First-principles data

| Compound | Space group | System | Functional | Result |
|---|---|---|---|---|
| rhombohedral VS2O8 | No. 146 | neutral O monovacancy (v_O) (site 3 of 8), 33-atom cell, chemical potentials of the pure elements | GGA-PBE | ΔE_f 2.05 eV |
| Na3As-type Rb3Sb(0001) surface | - | 5.6 Å thick layer | PET-OMAD-S (machine-learned potential) | E_surf 0.16 J/m^2 |